First-principles data

tetragonal BaTiO3 (space group P4mm), Au on Ba's site by DFT (r2SCAN) (remark: the perfect host is probably unstable at 0 K) => Q_Bader(Au), q = +1 1.12 e, Q_Bader(Au), q = -1 0.56 e